Simulation summary

crystal & space group & functional & minimum optical phonon frequency ω$_{min}$ at the Γ point (imaginary modes negative) [cm⁻¹] \\
\hline
orthorhombic Zr$_3$GeO$_8$ & Immm, No. 71 & SevenNet-l3i5 (machine-learned potential) & 83.63 \\
LuScTa2O8 & P2 & SevenNet-l3i5 (machine-learned potential) & 97.78 \\